- a-Ga2O3, O atom (bonded to 3 Ga; 2.48 Å from the defect) at an O vacancy holding one H (charge -1; as H on metal; the missing O was bonded to 3 Ga; nearest metals Ga at 2.0 Å, Ga at 2.0 Å, Ga at 2.6 Å, Ga at 2.7 Å and Ga at 3.0 Å): HSE06 on r2SCAN geometries (remark: such values missed their lab check; a learned potential made the glass; metals trap two of the electrons) C_Q(¹⁷O) 4.84 MHz
- amorphous indium gallium oxide with an atomic In:Ga ratio of 1:1, 13 O atoms (those within 4 Å of the defect) at an O vacancy holding one H (charge -1; as H on metal; the missing O was bonded to 1 In and 2 Ga; nearest metals Ga at 1.6 Å, Ga at 1.6 Å, In at 2.3 Å, In at 3.4 Å and Ga at 3.6 Å): r²SCAN (remark: not checked against measurements; a learned potential made the glass; metals trap two of the electrons, and in HSE06 such forms are almost never as stable as charge +1; without the cell's charged background, about 0.2 eV higher per unit of positive charge) mean O 1s binding energy shift in the initial-state approximation, relative to the same atoms without the defect -0.18 eV
- HfO2 (Pca21), interstitial O next to interstitial O, charge -1, spin 1/2, about C1 symmetry, nucleus: Hf with 9 O at 2.03 to 2.85 Å, 2.08 Å from the atom with the most spin: PBEsol on HSE06 geometries (remark: this charge is never the stable one; the electron may be partly the host's own) spin density integrated over the atom's Voronoi cell -0.009 electrons
- elimination of one CH3CH(CH2)CH3 ligand from surface-bound Al(CH3CH(CH2)CH3)2(ethylcyclopentadienyl), leaving Al(CH3CH(CH2)CH3)(ethylcyclopentadienyl)* and CH3CH(CH2)CH3* on the Al/Ir-terminated (110) face of IrAl: harmonic transition-state theory on optB88-vdW//rev-vdW-DF2 (remark: the same calculation in rev-vdW-DF2 missed its lab check on barriers; an adsorbate's ring lies on the surface, and has nearly left its metal; only an estimate, as no saddle converged) log10 of the rate constant of the forward reaction in s⁻¹ at 200 °C 7.5, log10 of the rate constant of the forward reaction in s⁻¹ at 300 °C 8.6, log10 of the rate constant of the forward reaction in s⁻¹ at 400 °C 9.3, log10 of the reverse reaction rate per site in s⁻¹ at unit coverages and 300 °C 4.2
- amorphous 1:3:6 indium-gallium-zinc oxide, Zn atom (bonded to 4 O; 3.69 Å from the defect) at an O vacancy holding one H (charge +1; as H on metal; the missing O was bonded to 1 In, 1 Ga and 2 Zn; nearest metals Zn at 1.9 Å, Zn at 2.0 Å, Ga at 2.4 Å, In at 2.4 Å and Zn at 2.9 Å): LAK on r2SCAN geometries (remark: such values missed their lab check; a learned potential made the glass) QCC C_Q for Zn-67 20.3 MHz
- F atom at the [1-100]-axis symmetric tilt grain boundary on the (11-23) plane of hcp Ru, solute coverage of one atom per 0.83 nm²: RPBE (remark: the same calculation in r2SCAN missed its lab check) lowest segregation energy, referenced to a substitutional site in bulk Ru (negative values favour segregation) -1.96 eV
- In5 adsorbed on single-layer 1T-HfS2, lowest-energy geometry found, no chemical reaction with the support: GGA-PBEsol (remark: the same calculation in r2SCAN+rVV10 missed its lab check; a larger cell may hold a lower, longer shape) energy gain per atom on clustering of isolated adatoms (positive if clustering is favorable) -0.20 eV, energy cost of splitting off one atom as an isolated adatom -0.37 eV, per-atom atomization energy of the supported cluster, to free atoms and the bare surface 2.31 eV, fragmentation energy into adsorbed clusters of 3 and 2 atoms -0.46 eV
- rutile GeO2, palladium interstitial, ground-state configuration along the migration path: GGA-PBEsol (remark: a rival form or path lies close; not checked against measurements) V_rel (q = 0) 20.4 Å3
- clean Au(111), band of the Au-Si stretch of Si bonded to Au and three C (mixed with the skeletal bend at Si bonded to Au and three C; one mode per cell) at the reacting site after the step SiMe3(NMe2) → SiMe3* + NMe2*, 1.2 nm² surface cell: rev-vdW-DF2 (remark: not checked against measurements; the real surface's full reconstruction is left out; the product may have lower forms) absolute IR intensity A per cell (E-field perpendicular to the surface) 11 km/mol
- initially clean In0.5Ga0.5As(110) after adsorption of 16.5 Cl atoms per nm², reaction Cl(g) → Cl(surface), 1.46 nm² supercell: RPBE//r2SCAN+rVV10 (remark: r2SCAN+rVV10 missed its lab check on metals; a rebuilt layer, which a real surface needn't reach; the alloy is an ordered stand-in) integral reaction energy at this coverage, averaged from zero coverage -2.42 eV
- a-In2O3, O atom (bonded to 3 In at 2.05 to 2.12 Å), non-defective cell, melt-quench realization 6: HSE06 on r2SCAN geometries (remark: such values missed their lab check; a learned potential made the glass) C_Q(¹⁷O) 4.40 MHz
- amorphous SiC:H dielectric whose H atomic fraction is 42% (represented by Si40C44H60), reaction Si-C + H2S → Si-SH + H-C of one molecule with one Si-C bond, typical site, 1.88 Å Si–C bond between the attacked Si (bonded to 4 C) and the leaving C (bonded to 2 H and 2 Si, at 107°, 108° and 111° to the bond), encounter complex before reaction: r2SCAN+rVV10 (remark: the glass is a bond-switching model) r(Si_attacked–C_leaving) 1.88 Å, Si···S separation of the attacked centre and the guest molecule's S 4.78 Å, d(S_molecule–H_transferred) 1.34 Å, interatomic distance between the departing C and the migrating H 4.88 Å
- GaAs, oxygen–nitrogen complex (O_As–N_As), charge 0, spin 1/2, about Cs symmetry, nucleus: As with 4 Ga at 2.45 to 2.48 Å, 5.65 Å from the atom with the most spin: PBEsol on HSE06 geometries (remark: this charge is never the stable one; the isotropic part lacks core polarization; in a test radical the isotropic part was over 25% off the all-electron value) isotropic part of the ⁷⁵As hyperfine interaction 30.0 MHz, axial hyperfine interaction parameter b for ⁷⁵As (where A∥ = a + 2b) 5.94 MHz
- protonolysis reaction WCl4F2(g) + HF(g) → WCl3F3(g) + HCl(g): ωB97X-D3(BJ) molar activation entropy from infinitely separated reactants along the singlet reaction path at 1 bar and 298 K -141.8 J/(mol K), zero-point vibrational energy contribution to the enthalpy of activation from separated reactants along the singlet path -1.6 kJ/mol
- ordered Hf0.5Zr0.5O2 (Pc, monoclinic), hydrogen–tantalum complex (H_i–Ta_Hf), spin magnetic moments of 1 and 0 μB in charge states -1 and -2, respectively, metastable in charge state -1: r2SCAN + one-dimensional multiphonon theory with HSE06 coupling (remark: such values missed their lab check badly, and real capture can be far faster) direct MPE electron capture cross section at 300 K (initial charge -1) 8.4e-17 cm²
- amorphous gallium zinc oxide with an atomic Ga:Zn ratio of 5:1, H atom (of a hydroxyl; nearest O at 0.997 and 1.57 Å; its O has Ga at 1.88 Å (which has 4 O), Ga at 1.91 Å (5 O)) at interstitial H (charge +1; as a hydroxyl; nearest metals Ga at 2.5 Å, Ga at 2.6 Å, Ga at 2.6 Å, Ga at 2.7 Å and Ga at 3.3 Å): HSE06 on r2SCAN geometries (remark: such values missed their lab check, which had only other elements; a learned potential made the glass; includes a lasting rearrangement of the glass) ²H quadrupole coupling C_Q (eQV_zz/h) 0.194 MHz, asymmetry parameter η of the electric field gradient tensor 0.05
- amorphous In-Ga oxide (In:Ga = 1:2), O atom (neighbours Ga at 1.88 Å (which has 5 O), In at 2.11 Å (6 O), In at 2.14 Å (6 O), In at 2.43 Å (6 O)), defect-free, quenched sample 4: r²SCAN (remark: not checked against measurements; a learned potential made the glass) initial-state O 1s core-level binding energy shift relative to the O average in the defect-free film 0.02 eV
- 4H-SiC(0001) surface with each topmost Si atom terminated by one OH group, band of the O-H stretch of hydrogen-bonded OH bonded to Si (7 modes per cell) at the reacting site before the step O-H* + Hf(NMe2)4 → O-Hf(NMe2)3* + HNMe2, 1.0 nm² surface cell: r2SCAN+rVV10 (remark: not checked against measurements; an idealized termination) absolute IR intensity A per cell (E-field perpendicular to the surface) 78 km/mol
- α-quartz SiO2(0001) with 9.7 geminal silanols per nm², etch step (*O)2SiCl2 + HCl(g) + H2O(g) → (*O)SiCl3 + *OH + H2O(g) (HCl breaking the Si-O back bond, with H2O as the proton's relay), 1.44 nm² cell: r2SCAN+rVV10 ZPE correction to the transition-state energy relative to the separated reactants 0.17 eV, zero-point vibrational energy (ZPVE) correction to the reaction energy, with reactants and products at infinite separation 0.12 eV
- gaseous OsOCl, name: chlorooxoosmium: binary-encounter-Bethe (BEB) theory on G0W0 levels//ωB97X-D3(BJ) (remark: not checked against measurements) electron-impact total ionization cross section (TICS) at 10 eV 0.178 Å², electron-impact total ionization cross section (TICS) at 12 eV 0.788 Å², electron-impact total ionization cross section (TICS) at 15 eV 2.05 Å², electron-impact total ionization cross section (TICS) at 20 eV 4.53 Å², electron-impact total ionization cross section (TICS) at 30 eV 7.70 Å², electron-impact total ionization cross section (TICS) at 50 eV 10.2 Å²
- the reaction HCOOH* → HCOO* + H* on Mo(110) precovered with 2.9 (CH3)3CN per nm², 1.75 nm² cell: optB88-vdW//rev-vdW-DF2 (remark: the same calculation in rev-vdW-DF2 missed its lab check on clean surfaces' barriers) reaction barrier measured from the adsorbed reactant 0.46 eV, reverse Ea relative to isolated adsorbed products 1.91 eV
- the gas-phase dissociative electron attachment e⁻ + P(SiMe3)Cl2 → P(SiMe3)Cl + Cl⁻: PBE0-D3(BJ)//ωB97X-D3(BJ) (remark: not checked against measurements) thermodynamic energy threshold E_thr at 0 K -0.15 eV
- monoclinic ZrO2 (P21/c), C on O's site next to Ca on Zr's site, charge -1, spin 1/2, on the O site with 3 Zr at a mean 2.09 Å, about C1 symmetry, nucleus: O with 3 Zr at 2.04 to 2.16 Å, 2.74 Å from the atom with the most spin: DD-PBE0 on HSE06 geometries (remark: the sign means little, as η is near 1) ¹⁷O quadrupolar coupling constant CQ 0.49 MHz
- MFM capacitor at V = 0 (film: Pca21 Hf0.5Zr0.5O2 (001), both electrodes: TiN (111) with Ti termination), 8 cation planes thick, ordered alloy, rock-salt TiN strained to fit the film, abrupt single-domain model, polarization counted from cubic fluorite, with 1 O added for each outermost cation at its top interface, polarized away from the top interface: TASK on r2SCAN+rVV10 geometries (remark: not checked against measurements; the film became distorted at an interface) out-of-plane electric field in the film (negative when opposite to the polarization) -7.4 MV/cm
- clean Ir(111), C atom (in C2H6N; bonded to 3 H and N; one of 4 alike) of the adsorbed product of the step Ti(NMe2)3* → Ti(NMe2)2* + NMe2* (earlier: Ti(NMe2)4 dissociates at its bond to NMe2), θ = 0.98 nm⁻²: r2SCAN ΔSCF on r2SCAN+rVV10 geometries (remark: not checked against measurements; the product may have lower forms) core-level C 1s binding-energy shift (relative to C bonded to 3 H and N in gaseous Ti(NMe2)4, a mean over 8 such atoms, after adding the adsorbate-free surface's work function) -0.43 eV, initial-state part of the C 1s shift (relative to C bonded to 3 H and N in gaseous Ti(NMe2)4, a mean over 8 such atoms, after adding the adsorbate-free surface's work function) 1.96 eV, final-state (screening) part of the C 1s shift (relative to C bonded to 3 H and N in gaseous Ti(NMe2)4, a mean over 8 such atoms, after adding the adsorbate-free surface's work function) -2.39 eV
- HfSiO4 (I41/amd), F on O's site next to a vacancy of O, charge 0, spin 1/2, about Cs symmetry, nucleus: Si with 2 O at 1.69 Å, with the most spin: HSE (remark: this charge is never the stable one; the isotropic part lacks core polarization) ²⁹Si A-tensor principal component of least magnitude 38.0 MHz, intermediate-magnitude principal value of the ²⁹Si hyperfine tensor 42.8 MHz, ²⁹Si HF tensor principal value Aii (largest in magnitude) -135 MHz
- sapphire (Al2O3), substitutional beryllium on the aluminum site, spin state with total moment 2 μB for defect charge +1 and 1 μB for defect charge 0: r²SCAN (remark: from an extrapolated curve; such values missed their lab check) lattice relaxation energy in charge state +1, starting from the relaxed structure of charge state 0 0.71 eV, mean number of phonons emitted (Huang–Rhys factor) on relaxing in charge state +1 from the charge 0 geometry 10
- orthorhombic Si2CN4 (Aea2, orthorhombic), substitutional vanadium on the silicon site: HSE shortest V–N bond length, q = -2 2.02 Å, vanadium displacement from the lattice site in the -2 charge state 0.39 Å
- bare (100) face of MgO, N atom (bonded to 2 C and Zr, and to Mg of the surface; one of 3 alike) of intact adsorbed ZrCp(NMe2)3, θ = 0.71 nm⁻²: PBEsol ΔSCF on r2SCAN+rVV10 geometries (remark: not checked against measurements; a bond of the surface opens) N 1s BE shift relative to the average over 3 N atoms with 2 C and one Zr neighbor in free ZrCp(NMe2)3 molecules -0.49 eV
- clean W(110), surface W atom (bonded to 10 W, and to 2 C of the adsorbate; 0.2 Å above the adsorbate-free surface's top heavy atom; one of 2 alike) beside intact adsorbed MgCp2, θ = 0.88 nm⁻²: r2SCAN on r2SCAN+rVV10 geometries (remark: partly dissociated, with a bond stretched by over 18%) W Bader charge (ground state) 0.32 e, final-state Bader charge of W, including the core-hole charge -0.27 e
- β-Si3N4 (P6_3/m, hexagonal), silicon–aluminum complex (Si_N–Al_Si), N site, CN = 3 (Si), d_avg = 1.73 Å, M = 0 μB (q = +2), 1 μB (q = +1): r²SCAN (remark: it has rearranged away from the named sites; one charge is never the lowest (negative U); from an extrapolated curve; such barriers missed their lab check, and real ones can be far lower) classical electron capture barrier at charge +2 from the configuration coordinate diagram 2.48 eV
- wurtzite AlN with In on 8.33% of the cation sites and Gd on 8.33% of the cation sites, stress-free, one quasi-random Al40In4Gd4N48 cell: r2SCAN+rVV10 effective coordination number of nitrogen 3.7, mean N bond length 1.921 Å